* FeRh5Ga4 (110) surface in P4/mmm, t_film = 4.2 Å: BEEF-vdW work function 4.93 eV
* Rh3In (100) surface in I4/mmm, t_film = 7.9 Å: DFT (PBEsol) work function 4.88 eV